When trigonal CsLiCdS2 [P3m1] is calculated with r2SCAN, the atomic volume is 26.3 Å³ per atom.